Simulation summary

compound  symmetry  system  method  result
MnFeCo2  P2/m  (010) plane strained biaxially by -1.2%  DFT (PBEsol)  unit cell dimension a 2.400 Å; lattice constant b 3.983 Å; unit-cell parameter c 4.559 Å; mass per unit volume 8.824 g/cm^3; mean nearest-neighbor separation 2.399 Å; min. Fe–1NN distance 2.400 Å
NbW3S8  -  2D sheet, -2.4% uniaxial strain along the shortest lattice vector  DFT (PBEsol)  unit cell dimension a 3.118 Å; lattice constant b 11.13 Å; mean nearest-neighbor separation 2.397 Å; vertical distance between the top and bottom atoms 3.157 Å; min. Nb–1NN distance 2.420 Å; longest Nb bond length in the first coordination shell 2.472 Å